DFT results

- Zn0.5Co0.5Pt [P4/mmm, #123], random substitutional alloy: r2SCAN mean nearest-neighbour Co–Co distance 2.71 Å, average Co–Zn bond length 2.81 Å, average Co–Pt bond length 2.66 Å, mean nearest-neighbour Zn–Zn distance 2.82 Å, average Zn–Pt bond length 2.66 Å
- CoGa0.267Al0.733 [Pm-3m, #221], random substitutional alloy: r2SCAN average Co–Al bond length 2.46 Å, average Co–Ga bond length 2.46 Å
- SrMo0.5Cr0.5O4 [I41/a], random alloy: r2SCAN average Mo–O bond length 1.77 Å, average Cr–O bond length 1.65 Å
- Ta2V0.5Ni0.5O6 [P42/mnm, #136], random substitutional alloy: r2SCAN+U average V–O bond length 2.12 Å, average Ni–O bond length 2.09 Å
- Nb2Al0.25In0.75C [P63/mmc, #194], random substitutional alloy: r2SCAN average Nb–Al bond length 2.98 Å, average Nb–In bond length 3.01 Å, mean nearest-neighbour Al–Al distance 3.10 Å, average Al–In bond length 3.15 Å, mean nearest-neighbour In–In distance 3.18 Å
- HfSe0.741S1.259 [P-3m1, #164], random substitutional alloy: r2SCAN+rVV10 average Hf–S bond length 2.54 Å, average Hf–Se bond length 2.67 Å
- Cr0.75V2.25S4 [C2/m, #12], random substitutional alloy: r2SCAN average V–S bond length 2.45 Å, average Cr–S bond length 2.42 Å
- Pt0.508Co0.492 [Fm-3m, #225], random substitutional alloy: r2SCAN mean nearest-neighbour Co–Co distance 2.62 Å, average Co–Pt bond length 2.67 Å, mean nearest-neighbour Pt–Pt distance 2.73 Å
- Co1.5Ni0.5GeO4 [Fd-3m, #227], random substitutional alloy: r2SCAN+U average Ni–O bond length 2.07 Å, average Co–O bond length 2.09 Å
- Pt3In0.75Zr0.25 [Pm-3m, #221], random substitutional alloy: r2SCAN average Pt–In bond length 2.85 Å, average Pt–Zr bond length 2.82 Å
- Sn0.25Ti0.75S2 [Fd-3m, #227], random substitutional alloy: r2SCAN average Ti–S bond length 2.45 Å, average Sn–S bond length 2.55 Å
- La1.75Gd0.25CuO4 [I4/mmm, #139], random substitutional alloy: r2SCAN average Gd–O bond length 2.28 Å, average La–O bond length 2.37 Å
- Al0.244Ga0.756Sb [F-43m, #216], random substitutional alloy: r2SCAN+rVV10 average Ga–Sb bond length 2.65 Å, average Al–Sb bond length 2.66 Å
- V0.778Nb0.222Si2 [P6222, #180], random substitutional alloy: r2SCAN average Nb–Si bond length 2.64 Å, average V–Si bond length 2.59 Å
- Sr2Cu0.25Pd0.75O3 [Immm, #71], random substitutional alloy: r2SCAN average Cu–O bond length 1.95 Å, average Pd–O bond length 2.03 Å
- Gd2Ti1.25Sn0.75O7 [Fd-3m, #227], random substitutional alloy: r2SCAN average Ti–O bond length 1.97 Å, average Sn–O bond length 2.05 Å
- V1.5Ga0.5O3 [C2/c], random alloy: r2SCAN+U average V–O bond length 2.03 Å, average Ga–O bond length 2.01 Å
- Cu0.062Ni0.938O [Fm-3m, #225], random substitutional alloy: r2SCAN+U average Ni–O bond length 2.09 Å, average Cu–O bond length 2.11 Å
- Cu2Zn0.25Fe0.75SiS4 [Pmn21, #31], random substitutional alloy: r2SCAN average Zn–S bond length 2.35 Å, average Fe–S bond length 2.33 Å
- Hf0.35Mo0.65Se2 [R3m, #160], random substitutional alloy: r2SCAN+rVV10 average Mo–Se bond length 2.55 Å, average Hf–Se bond length 2.65 Å
- Sc1.5Lu0.5O3 [Ia-3], random alloy: r2SCAN average Sc–O bond length 2.13 Å, average Lu–O bond length 2.20 Å
- MoS0.75Se1.25 [P63/mmc, #194], random substitutional alloy: r2SCAN+rVV10 average Mo–Se bond length 2.53 Å, average Mo–S bond length 2.41 Å
- CuSc0.1Al0.9O2 [R-3m, #166], random substitutional alloy: r2SCAN average Al–O bond length 1.91 Å, average Sc–O bond length 2.07 Å
- Fe0.25Pb0.75Pt3 [Pm-3m], random alloy: r2SCAN average Fe–Pt bond length 2.78 Å, average Pb–Pt bond length 2.89 Å